First-principles data

When a (010) film of WPt3Ni (about 14 Å thick (on the ordered crystal's own axes), with Ir for the outermost Pt) is calculated with DFT (PBEsol), the work function φ is 5.13 eV. We ran hybrid DFT (HSE06) on the (10-11) surface of Ir3Cu2 in R-3m (9.2 Å film) and found that its work function φ is 5.06 eV. When a (101) film of ZrRh5Al4 (about 9 Å thick (on the ordered crystal's own axes)) is calculated with DFT (r2SCAN), the work function φ is 3.86 eV. We ran r2SCAN+rVV10 on the (101) Ag4 Mg1 Pd5 surface in P4/mmm (film 12.3 angstroms in thickness) (remark: doubtful) and found that its work function φ is 4.49 eV. When the (110) Ba4 In1 Mg1 surface in P4/mmm (film 9.0 angstroms in thickness) is calculated with r2SCAN+SOC, the work function φ is 2.56 eV. When the (10-10) Cu1 La1 Mg1 surface in P-62m (film 13.2 angstroms in thickness) is calculated with DFT (PBEsol), the work function φ is 2.93 eV. We ran BLYP on a thin film exposing the (010) face of Cr1 Rh2 (film thickness ca. 14 Å, Miller–Bravais indices {10-10} in the underlying hexagonal lattice) and found that its work function φ is 4.45 eV. We ran HISS on the (001) Pt3 Sn4 surface in C2/m (film 10.8 angstroms in thickness) and found that its work function φ is 4.69 eV. When the (10-10) Al1 Au1 Hf1 surface in P-62m (film 17.5 angstroms in thickness) is calculated with v2-sregTM, the work function φ is 4.04 eV. When the (311) Ir3 Nb1 surface in Pm-3m (film 7.0 angstroms in thickness) is calculated with DFT (r2SCAN), the work function φ is 4.66 eV. We ran hybrid DFT (HSE06) on the (101) Ga2 Hf1 Mo2 surface in P4/mbm (film 10.6 angstroms in thickness) and found that its work function φ is 3.67 eV. When the (100) Ca1 Ge2 Ir1 Mn1 surface in I-4m2 (film 8.0 angstroms in thickness) is calculated with hybrid DFT (HSE06), the work function φ is 3.70 eV. We ran DFT (PBEsol) on the (001) Nb1 Ni2 Rh1 surface in Pmmn (film 4.6 angstroms in thickness) and found that its work function φ is 4.52 eV. When the (11-20) Al1 Cu1 Ni1 Zr1 surface in P-6m2 (film 4.1 angstroms in thickness) is calculated with hybrid DFT (HSE06), the work function φ is 4.20 eV. We ran DFT (PBEsol) on the (100) Cu2 La4 O1 surface in I4/mmm (film 4.9 angstroms in thickness) and found that its work function φ is 2.55 eV. We ran hybrid DFT (HSE06) on the (010) Au1 Ca2 Pt1 surface in Amm2 (film 7.8 angstroms in thickness) and found that its work function φ is 3.02 eV.